amorphous InGaZnO4 of low density (4.75 g/cm³), In atom (bonded to 4 O; 1.98 Å from the defect) at an O vacancy (charge +2; the missing O was bonded to 1 In and 2 Ga; nearest metals In at 2.0 Å, Ga at 2.7 Å, Ga at 3.0 Å, Ga at 3.2 Å and Ga at 3.7 Å) | LAK on r²SCAN geometries (remark: such values missed their lab check, which had only other elements; a learned potential made the glass; includes a lasting rearrangement of the glass) | quadrupole coupling C_Q of ¹¹⁵In 277 MHz